Computed values

Q: What does r²SCAN+D3(BJ)-ATM give for CaBi2TiO6 [R3]?
A: The mh* (harmonic average over directions) is 2.537 m_e.

Task: estimate the HSE06 hybrid DFT result for BaCu2HfS4 [I222].
Answer: calculated VBM–CBM gap 2.36 eV

Q: What does DFT-LDA give for Al4PAs2Sb [P-4m2]?
A: The V/N is 23.1 Å³ per atom.

Task: estimate the PET-OMAD-S (machine-learned potential) result for SrLaRu2Ge2 [P4mm].
Answer: incompressibility 58 GPa

Task: estimate the SG4 result for La2Rh4ZnIn5 [Cmmm] (remark: doubtful: it includes the strain energy of another functional's geometry).
Answer: enthalpy of mixing ΔH_mix from the P6/mmm end members LaRh2Zn3 and LaRh2In3 5.201 meV/atom

Task: estimate the DFT (PBEsol) result for Sc3ZnO [P63/m] (remark: without LO-TO splitting).
Answer: highest phonon wavenumber at q = 0 (without LO–TO splitting) 594 cm⁻¹

Q: What does DFT (PBEsol) give for Ti5MoAl2C4 [P-3m1]?
A: The stiffness matrix element C33 is 312.3 GPa, the stiffness matrix element C44 is 138.8 GPa, the ν (Hill average) is 0.190, the polycrystalline longitudinal sound velocity is 8.576 km s⁻¹, the polycrystalline transverse sound velocity is 5.305 km s⁻¹ and the elastic Debye temperature θD is 753.0 K.

Task: estimate the LC-ωPBE result for Hf2N2Se [Immm].
Answer: calculated min. direct gap 8.095 eV

Q: What does EDIP (force field) give for 4H-SiC [P63mc] (-2.4% biaxial strain in the (0001) plane)?
A: The strain energy Es is 19.72 meV/atom and the ⟨σ∥⟩ (tension positive) is -13.07 GPa.

Q: What does PET-MAD-S 1.6 (machine-learned potential) give for BaAlSiF [P4/nmm] (remark: without LO-TO splitting)?
A: The highest phonon wavenumber at q = 0 (without LO–TO splitting) is 402 cm⁻¹.

Task: estimate the DFT-LDA result for MgCdS2 [R3m] (-0.75% biaxial strain in the (0001) plane).
Answer: V/N 22.8 Å³ per atom

Q: What does HSE06 hybrid DFT give for AgIn [Cmcm]?
A: The D(E) averaged from about 0.2 eV below to about 0.2 eV above EF is 0.243 states/eV per atom.

Q: What does r2SCAN meta-GGA give for CsRbLi4BiSb [Pmm2] (at 8 GPa) (remark: without LO-TO splitting)?
A: The highest phonon wavenumber at q = 0 (without LO–TO splitting) is 473 cm⁻¹.

Task: estimate the HSE06 hybrid DFT result for ScSH [P-6m2].
Answer: ΔEf -1.54 eV/atom

Task: estimate the DFT (PBEsol) result for MoVP [P-62m] (on the lattice of NbVP).
Answer: D(E) averaged from about 0.2 eV below to about 0.2 eV above EF 0.908 states/eV per atom

Task: estimate the HSE03 result for HfTi2GeO8 [Cmmm] (on the lattice of HfSn2GeO8).
Answer: calculated min. direct gap 3.002 eV